[DFT-PBEsol] RuCo2Ni2 (100) (space group C2/m), thickness t = 7.2 Å: density of states within about 0.2 eV of the Fermi level = 1.645 states/eV per atom, spin polarisation near the Fermi level = -37.22 %, largest spin moment on one atom = 1.610 μB
[DFT-r2SCAN] Ti2IrGe2 (100) (space group P4/mnc), thickness t = 9.6 Å: density of states within about 0.2 eV of the Fermi level = 0.525 states/eV per atom
[DFT-HSE06] hexagonal Ta2N (11-20) (space group P-31m), thickness t = 7.9 Å: density of states within about 0.2 eV of the Fermi level = 0.382 states/eV per atom
[DFT-r2SCAN] La4YIn5 (space group P4/mmm), (110) surface, 10.8 Å film: density of states within about 0.2 eV of the Fermi level = 0.725 states/eV per atom
[MS-PBEl] AlB2, thin (11-20)-oriented layer, around 8 Å in thickness: density of states within about 0.2 eV of the Fermi level = 0.194 states/eV per atom
[GAM] AgInSn (110) (space group F-43m), thickness t = 9.3 Å: density of states within about 0.2 eV of the Fermi level = 0.354 states/eV per atom
[DFT-HSE06] Mn3Pt2Ni5 (space group Pmmm): density of states within about 0.2 eV of the Fermi level = 0.204 states/eV per atom, spin polarisation near the Fermi level = 2.26 %, largest spin moment on one atom = 4.027 μB
[DFT (LDA)] BaIr2As2 (space group I4/mmm): density of states within about 0.2 eV of the Fermi level = 0.560 states/eV per atom
[DFT-r2SCAN] HfTaSe2Te2 (space group Cm), 2D sheet, 1 ML: density of states within about 0.2 eV of the Fermi level = 0.446 states/eV per atom
[WC] HfTaSi, thin (001)-oriented layer, slab thickness of about 7 Å, indexed in the ordered cell, Hf atoms nearest the surface replaced with Zr: density of states within about 0.2 eV of the Fermi level = 0.702 states/eV per atom
[OFR2] IrRh2Al3 (110) (space group P4/mmm), thickness t = 8.4 Å: density of states within about 0.2 eV of the Fermi level = 0.427 states/eV per atom
[MS-B86bl] LaRuZn (10-10) (space group P-62m), thickness t = 12.0 Å: density of states within about 0.2 eV of the Fermi level = 0.535 states/eV per atom
[r2SCAN+SOC] V2Pt (space group I4/mmm): density of states within about 0.2 eV of the Fermi level = 1.151 states/eV per atom, mean Fermi velocity = 2.899 10⁵ m/s
[HSE03+SOC] LaRuGe3 (space group I4mm): density of states within about 0.2 eV of the Fermi level = 0.325 states/eV per atom
[DFT-r2SCAN] MoCoNi (space group P3m1): density of states within about 0.2 eV of the Fermi level = 1.137 states/eV per atom, mean Fermi velocity = 3.246 10⁵ m/s, spin polarisation near the Fermi level = -30.58 %, largest spin moment on one atom = 1.581 μB
[DFT-HSE06] La2AsSe (space group I4_1/amd): density of states within about 0.2 eV of the Fermi level = 0.325 states/eV per atom